Formula	Case	Functional	Remark	Result
(CH3)3CNH2 on NH-precovered Ir(111) (7.8 NH/nm²)	1.03 nm² cell	RPBE//rev-vdW-DF2	the same calculation in rev-vdW-DF2 missed its lab check on clean surfaces; the layer has a lower arrangement that the search missed	adsorbate binding energy (negative = attractive) 0.06 eV
AlH3(N(CH3)3)/Mo(110) precovered with O at a density of 10.7 nm⁻²	1.12 nm² cell	optB88-vdW//rev-vdW-DF2	the same calculation in rev-vdW-DF2 missed its lab check on clean surfaces; the layer rearranges into a higher form than its reference, and a lower one may exist; an adsorbed state may be short-lived; it may split as it lands; the layer has a lower arrangement that the search missed	adsorbate binding energy (negative = attractive) -2.53 eV; ΔΔE_ads vs. clean surface (positive = weaker binding) 0.89 eV
AlH2(acac) adsorbed on Pt(111)	acac: acetylacetonate	optB88-vdW//rev-vdW-DF2	the same calculation in rev-vdW-DF2 missed its lab check	adsorbate binding energy (negative = attractive) -0.35 eV; formation energy referenced to solid Al and gas-phase CH4, H2O and H2 3.54 eV
cyclic adsorbate cyclo[CH2CH2CH2CH2CH2CH2CH2CH2] on a Rh(100) slab	-	RPBE//rev-vdW-DF2	the same calculation in rev-vdW-DF2 missed its lab check	adsorbate binding energy (negative = attractive) 0.48 eV; formation energy with CH4(g) and H2(g) as reference states 7.27 eV
adsorbed AlCl on Al-terminated NiAl(100)	-	r2SCAN+rVV10//rev-vdW-DF2	the same calculation in rev-vdW-DF2 missed its lab check	adsorbate binding energy (negative = attractive) -3.07 eV; energy of formation from Al(s), HCl(g) and H2(g) -2.30 eV
atomically adsorbed iodine on Cl-covered NiSi2(111) (Si-terminated, initial Cl coverage 8.7 per nm²)	1.15 nm² cell	optB88-vdW//rev-vdW-DF2	the same calculation in rev-vdW-DF2 missed its lab check on clean surfaces; the surface itself rearranges; the layer rearranges into a higher form than its reference, and a lower one may exist	adsorbate binding energy (negative = attractive) -1.24 eV; ΔΔE_ads vs. clean surface (positive = weaker binding) 1.29 eV
O3 adsorbed on hydroxylated monoclinic ZrO2(-111), with 2.3 terminal OH, 2.3 bridging OH and 2.3 H2O per nm²	coverage 0.75 per nm², intact	ωB97M-V//r2SCAN+rVV10	not checked against measurements	electronic adsorption energy ΔE_ads, exothermic negative -0.43 eV
SiH3(NMe2) adsorbed on β-Si3N4(0001) with 6.0 Cl and 6.0 NH per nm²	coverage 0.67 per nm², intact	HSE06-D3//r2SCAN+rVV10	not checked against measurements	electronic adsorption energy ΔE_ads, exothermic negative -0.38 eV
H2O adsorbed on Al-terminated Ni2Al3(10-11)	-	RPBE//rev-vdW-DF2	the same calculation in rev-vdW-DF2 missed its lab check	adsorbate binding energy (negative = attractive) -0.42 eV
CO adsorbed on 4H-SiC(000-1), with one H on each top C atom	coverage 1.02 per nm², intact	ωB97M-V//r2SCAN+rVV10	not checked against measurements	electronic adsorption energy ΔE_ads, exothermic negative -0.11 eV
Mo(CO)6 adsorbate on a fluorinated wurtzite-type ZnO(10-10) slab, 11.9 F atoms/nm²	coverage 0.75 per nm², intact	r2SCAN+rVV10	not checked against measurements; the surface is metastable, as it has a lower form	electronic adsorption energy ΔE_ads, exothermic negative -0.75 eV
Cl2 adsorbed on Cl-terminated Si(111), with one Cl on each top Si atom	coverage 0.87 per nm², intact	RPBE-D3//r2SCAN+rVV10	not checked against measurements	electronic adsorption energy ΔE_ads, exothermic negative -0.14 eV
SiH3CH3 adsorbed on Si-terminated IrSi(011) (axes b < a < c) precovered with 5.1 F per nm²	1.57 nm² cell	RPBE//rev-vdW-DF2	the same calculation in rev-vdW-DF2 missed its lab check on clean surfaces; it may split as it lands	adsorbate binding energy (negative = attractive) 0.01 eV
MgCp2 adsorbed on bare β-Ga2O3(010)	coverage 0.73 per nm², intact	r2SCAN+rVV10	not checked against measurements; partly dissociated, with a bond stretched by over 18%; the surface is metastable, as it has a lower form; a bond of the surface opens	electronic adsorption energy ΔE_ads, exothermic negative -4.17 eV
MgCp2 adsorbed on chlorinated rutile TiO2(110), with 2.6 terminal Cl and 2.6 bridging Cl per nm²	coverage 0.87 per nm², intact	rev-vdW-DF2//r2SCAN+rVV10	not checked against measurements; depends on the slab's thickness	electronic adsorption energy ΔE_ads, exothermic negative -0.82 eV
ZrCl4 adsorbed on a fluorinated α-Al2O3(1-102) surface bearing 8.2 terminal F/nm² and 8.2 bridging F/nm²	coverage 0.82 per nm², intact	r2SCAN+rVV10 in VASP	not checked against measurements; partly dissociated, with a bond stretched by over 18%; the surface is metastable, as it has a lower form; a bond of the surface opens	electronic adsorption energy ΔE_ads, exothermic negative -1.96 eV